C4O3Ti8 [C2/m] / GGA-PBEsol / density of states N(E) averaged over approximately EF ± 0.4 eV: 0.416 states/eV per atom
Ag2Al2Se3S [C2] / r²SCAN / bulk modulus: 57 GPa
(110)-oriented Al4NiZn surface [I41/amd], film thickness 4.1 Å / BEEF-vdW / vacuum work function: 4.54 eV
Cu6Ga5Sc3 [C2/m], neutral Ga vacancy (V_Ga) (5-fold site), supercell size: 28 atoms, reference: pure elements / r²SCAN / E_form: 1.92 eV
(10-10)-oriented Au2U surface [P6/mmm], film thickness 16.6 Å / GGA-PBEsol (remark: not the ground state) / net magnetization: 0.93 μ_B/atom
In2TiF6 [C2/m], (010) surface, 3.8 Å film / HSEsol / calculated electronic band gap: 3.68 eV
Co3Ta [P63/mmc], Rh dopant on a Co site (Rh_Co), 1-in-18 replacement / SOGGA11 / density of states N(E) averaged over approximately EF ± 0.4 eV: 1.101 states/eV per atom
(100)-oriented OPrSbZn surface [P4/nmm], film thickness 6.1 Å / GGA-PBEsol / mean nearest-neighbour distance: 2.416 Å / distance between the top and bottom atomic planes of the slab: 4.774 Å / shortest interatomic distance: 2.189 Å
BiCd7Se8 [P-4m2], distant pair / PET-OMat-S+D3(BJ) (machine-learned potential) (remark: doubtful: the cell, or its vacuum, may be too small for this result) / binding energy Eb of the defect pair (negative for attraction): 0.540 eV
AlGa6InSb8 [P1], neutral Ga vacancy (V_Ga) (site 5 of 6), 32-atom supercell / r²SCAN / average outward displacement of the defect's nearest neighbors: -0.269 Å / largest atomic shift in the host crystal: 0.332 Å
CaCo4In6 [I-42m], (100) surface, 9.9 Å film / HSE / net magnetization: 0.63 μ_B/atom
Ca3RhIn3Ge2 [P-62m], (10-10) surface, 6.3 Å film / GGA-PBEsol / density of states N(E) averaged over approximately EF ± 0.2 eV: 0.832 states/eV per atom
Nb5Au2 [I4/mmm], neutral Au-on-Nb antisite (next to 14 Nb), 35-atom cell, Au-rich / HSE (remark: doubtful: it includes the strain energy of another functional's geometry) / E_form: -0.04 eV
lithium oxide (Li2O) [Fm-3m], Sc dopant on a Li site (Sc_Li), 1-in-32 replacement / WC / ΔE_sub: 3.66 eV
Ti5GaSi2 [I4/mcm], neutral Si vacancy, 32-atom cell, from the pure elements / optPBE-vdW (remark: doubtful: it includes the strain energy of another functional's geometry) / E_form: 2.91 eV
RhCu4Al5 [P4/m], (101) surface, 10.9 Å film / GGA-PBEsol / density of states N(E) averaged over approximately EF ± 0.2 eV: 0.319 states/eV per atom